Calculated properties

hybrid DFT (HSE06) run on α-Al2O3, substitutional Ca impurity at the Al site (CaAl), in its lowest form at each charge (remark: the supercell may bias an open shell's anisotropy; not checked against measurements) finished: (0/-1) charge transition level above the VBM at -1.5% hydrostatic volume change = 0.991 eV, (0/-1) charge transition level above the VBM at +1.5% hydrostatic volume change = 0.997 eV, ε(0/-1) − E_VBM at -2% biaxial (001) strain = 1.018 eV, ε(0/-1) − E_VBM at +2% biaxial (001) strain = 0.769 eV, defect level E(0/-1) − Ev in the most stable orientation, uniaxially stressed along [100] to -1% strain = 1.016 eV, defect level E(0/-1) − Ev in the most stable orientation, uniaxially stressed along [100] to +1% strain = 0.985 eV
hybrid DFT (HSE06) run on monoclinic HfO2 (space group P21/c), complex formed by a substitutional Ti impurity at the Hf site and an O self-interstitial (Ti_{Hf}–O_{i}), in its lowest form at each charge (remark: not checked against measurements) finished: (0/-2) charge transition level above the VBM at -1.5% hydrostatic volume change = 2.393 eV, (0/-2) charge transition level above the VBM at +1.5% hydrostatic volume change = 2.406 eV, ε(0/-2) − E_VBM at -2% biaxial (001) strain = 2.417 eV, ε(0/-2) − E_VBM at +2% biaxial (001) strain = 2.394 eV, ε(0/-2) − E_VBM under [100] uniaxial stress at -1% strain = 2.404 eV, ε(0/-2) − E_VBM under [100] uniaxial stress at +1% strain = 2.377 eV
hybrid DFT (HSE06) run on 4H-CSi, complex formed by a C-site vacancy and the H interstitial (V_{C}–H_{i}), in its lowest form at each charge (remark: not checked against measurements) finished: (+3/+1) charge transition level above the VBM at -1.5% hydrostatic volume change = 0.800 eV, (+3/+1) charge transition level above the VBM at +1.5% hydrostatic volume change = 0.848 eV, defect level E(+3/+1) − Ev in the most stable orientation, uniaxially stressed along [100] to -1% strain = 0.696 eV, defect level E(+3/+1) − Ev in the most stable orientation, uniaxially stressed along [100] to +1% strain = 0.793 eV
hybrid DFT (HSE06) run on wurtzite AlN (space group P63mc), Na on Al's site, in its lowest form at each charge (remark: not checked against measurements) finished: (0/-1) charge transition level above the VBM at -1.5% hydrostatic volume change = 1.372 eV, (0/-1) charge transition level above the VBM at +1.5% hydrostatic volume change = 1.370 eV, ε(0/-1) − E_VBM at -2% biaxial (001) strain = 1.586 eV, ε(0/-1) − E_VBM at +2% biaxial (001) strain = 1.158 eV, defect level E(0/-1) − Ev in the most stable orientation, uniaxially stressed along [100] to -1% strain = 1.407 eV, defect level E(0/-1) − Ev in the most stable orientation, uniaxially stressed along [100] to +1% strain = 1.320 eV
hybrid DFT (HSE06) run on GaInO4Zn (space group P2/m), complex formed by a substitutional Li impurity at the Zn site and a substitutional N impurity at the O site (LiZn–NO), with its cations ordered, in its lowest form at each charge (remark: the pair may not be bound; the supercell may bias an open shell's anisotropy; not checked against measurements) finished: (-1/-2) charge transition level above the VBM at -1.5% hydrostatic volume change = 2.876 eV, (-1/-2) charge transition level above the VBM at +1.5% hydrostatic volume change = 2.906 eV, ε(-1/-2) − E_VBM at -2% biaxial (001) strain = 3.006 eV, ε(-1/-2) − E_VBM at +2% biaxial (001) strain = 2.695 eV, ε(-1/-2) − E_VBM under [100] uniaxial stress at -1% strain = 2.905 eV, ε(-1/-2) − E_VBM under [100] uniaxial stress at +1% strain = 2.880 eV
hybrid DFT (HSE06) run on c-Si, substitutional In (InSi), in its lowest form at each charge finished: (0/-1) charge transition level above the VBM at -1.5% hydrostatic volume change = 0.123 eV, (0/-1) charge transition level above the VBM at +1.5% hydrostatic volume change = 0.129 eV, (0/-1) transition level above the valence band maximum under -2% biaxial (001) in-plane strain, for the lowest-energy orientation = 0.101 eV, (0/-1) transition level above the valence band maximum under +2% biaxial (001) in-plane strain, for the lowest-energy orientation = 0.037 eV, defect level E(0/-1) − Ev in the most stable orientation, uniaxially stressed along [110] to -1% strain = 0.101 eV, defect level E(0/-1) − Ev in the most stable orientation, uniaxially stressed along [110] to +1% strain = 0.113 eV
hybrid DFT (HSE06) run on β-Ga2O3 (space group C2/m), complex formed by a substitutional N impurity at the O site and a substitutional N impurity at the O site (NO–NO), in its lowest form at each charge (remark: the pair may not be bound; its two charges lie on unlike sites or axes; not checked against measurements) finished: (0/-2) charge transition level above the VBM at -1.5% hydrostatic volume change = 3.709 eV, (0/-2) charge transition level above the VBM at +1.5% hydrostatic volume change = 3.612 eV, ε(0/-2) − E_VBM at -2% biaxial (001) strain = 3.595 eV, ε(0/-2) − E_VBM at +2% biaxial (001) strain = 3.601 eV, ε(0/-2) − E_VBM under [100] uniaxial stress at -1% strain = 3.643 eV, ε(0/-2) − E_VBM under [100] uniaxial stress at +1% strain = 3.673 eV